{"compound": "Ta3N5 in the amorphous state", "system": "reaction Ta-N + H2 → Ta-H + H-N of one molecule with one Ta-N bond, at one representative 2.01 Å Ta–N bond, attacked Ta coordinated by 6 N, leaving N by 4 Ta at 87°, 94° and 152° to that bond", "method": "r²SCAN on r²SCAN+rVV10 geometries", "remark": "the same calculation in r2SCAN+rVV10 missed its lab check on reaction energies; a learned potential made the glass; other bonds change too; the search is unsure in glasses with a metal; the attacked bond doesn't fully break", "overall reaction energy from the free gas molecule and guest-free glass to the product (negative if downhill) [eV]": 1.27}